orthorhombic NbW₃Si₄ (space group Pmm2); PET-OMAD-S (machine-learned potential) (remark: without LO-TO splitting); highest optical phonon frequency at Γ 440 cm^-1
BaAl2ZrO6 (space group P4/mmm); PBEsol (remark: doubtful); hole effective mass (harmonic mean over directions) 1.988 m_0
ScIn2P2Bi (space group P-6m2); PBE+D3(BJ); formation energy 0.13 eV atom⁻¹
rhombohedral Cd₂SeTe (space group R3m), biaxial ε_∥ = -1.5%, (0001) plane; PBE; lattice parameter a 4.468 Å; lattice parameter c 44.92 Å; calculated density 5.534 g/cm³; average nearest-neighbor distance 2.734 Å; shortest Cd–X distance (X in the first shell) 2.676 Å; largest Cd–ligand distance in the first coordination shell 2.857 Å